We ran r²SCAN+rVV10 on Hf(NMe2)4 adsorbed on β-Si3N4(0001) with 6.0 F and 6.0 NH per nm² (coverage 0.67 per nm², intact) (remark: not checked against measurements) and found that its adsorption energy, negative when adsorption is favourable is -0.71 eV.
We ran CCSD(T)-corrected RPA+rSE//r²SCAN+rVV10 on NH3 adsorbed on α-cristobalite SiO2(101) with 4.9 Cl per nm² (coverage 0.61 per nm², intact) (remark: not checked against measurements) and found that its adsorption energy, negative when adsorption is favourable is -0.25 eV.
We ran rev-vdW-DF2 on CH2CO adsorbed on Cu(111) (remark: this method missed its lab check) and found that its surface binding energy of the adsorbate, Eb (negative if bound) is -0.39 eV and its formation energy relative to CH4(g), H2O(g) and H2(g) is 3.47 eV.
When SiH3Cl adsorbed on Si-terminated C54-TiSi2(111) is calculated with optB88-vdW//rev-vdW-DF2 (remark: the same calculation in rev-vdW-DF2 missed its lab check; a pose with a barely broken bond is lower; some starts fell apart, so it may be short-lived), the surface binding energy of the adsorbate, Eb (negative if bound) is -0.35 eV and the formation energy relative to SiH4(g), HCl(g) and H2(g) is -1.14 eV.
When SiH3Cl on Si-terminated tetragonal MoSi2(112) in the presence of preadsorbed oxygen (12.1 × 10¹⁴ atoms/cm²) (1.24 nm² cell) is calculated with r²SCAN+rVV10//rev-vdW-DF2 (remark: the same calculation in rev-vdW-DF2 missed its lab check on clean surfaces; the surface itself rearranges; the layer has a lower arrangement that the search missed; may include a further rebuilding of the surface), the surface binding energy of the adsorbate, Eb (negative if bound) is -0.58 eV.
We ran ωB97M-V//r²SCAN+rVV10 on CO on the fluorinated β-Ga2O3(010) surface carrying 2.9 terminal and 8.7 bridging F atoms per nm² (coverage 0.73 per nm², intact) (remark: not checked against measurements; the surface is metastable, as it has a lower form) and found that its adsorption energy, negative when adsorption is favourable is -0.71 eV.
We ran RPBE-D3//r²SCAN+rVV10 on tBuNH2 adsorbed on fluorinated monoclinic HfO2(-111), with 18.3 F per nm² (coverage 0.76 per nm², intact) (remark: not checked against measurements; the surface is metastable, as it has a lower form; a bond of the surface opens) and found that its adsorption energy, negative when adsorption is favourable is -1.01 eV.
We ran HSE06-D3//r²SCAN+rVV10 on O2 on the (111) face of fluorinated bixbyite In2O3 with 3.4 bridging F/nm² (coverage 0.56 per nm², intact) (remark: not checked against measurements) and found that its adsorption energy, negative when adsorption is favourable is -0.16 eV.